First-principles data

r²SCAN predicts that a Zn atom (bonded to 4 O; 2.90 Å from the defect) at interstitial H (charge -1; as a hydroxyl; nearest metals Zn at 2.3 Å, Zn at 2.5 Å, In at 2.8 Å, In at 2.8 Å and Zn at 2.9 Å) in non-crystalline In–Ga–Zn oxide with [In]:[Ga]:[Zn] = 3:1:2 (remark: not checked against measurements; a learned potential made the glass; it may ionize in a larger cell; metals trap two of the electrons, and in HSE06 such forms are almost never as stable as charge +1; without the cell's charged background, about 0.2 eV higher per unit of positive charge; with the core hole its sign may differ) has an initial-state Zn 1s binding-energy shift (relative to its element's mean in the defect-free film) of -0.06 eV and an initial-state Zn 1s binding-energy shift (relative to the same atom without the defect) of 0.10 eV.